A sheet of Hf2ZrSn2S10 (Cm) (2 layers) was studied in rVV10, where its hole mass (harmonic mean over directions) equals 0.494 m_e.
A neutral I antisite on the Cl site (I_Cl) in ClH2I3Y2 (P3m1, trigonal) (supercell size: 32 atoms, reference: pure elements) was studied in HSE06+D3(BJ) (remark: doubtful: it includes the strain energy of another functional's geometry), where its defect formation energy equals 0.62 eV.
Within optB88-vdW, Cl replacing O (Cl_O) (site 4 of 4) in FO4RbS (P-1, triclinic) (1 of 16 replaced) is found to have a calculated widest gap near the Fermi level of 1.782 eV and a calculated gap between filled and empty levels of 0.967 eV.
Within PBEsol, Ni replacing Cr (Ni_Cr) in CrRh3 (P63/mmc, hexagonal) (dopant: Ni, 16.7%) is found to have a density of states within about 0.4 eV of the Fermi level of 1.121 states/eV per atom, a spin polarisation near the Fermi level of 7.85 % and a largest spin moment on one atom of 0.831 μB.